Calculated properties

## dicobalt phosphide [Fm$\bar{3}$m], +0.75% biaxial strain in the (001) plane
PBE results
density of states within about 0.2 eV of the Fermi level: 0.516 states/eV per atom
mean Fermi velocity: 4.942 10⁵ m/s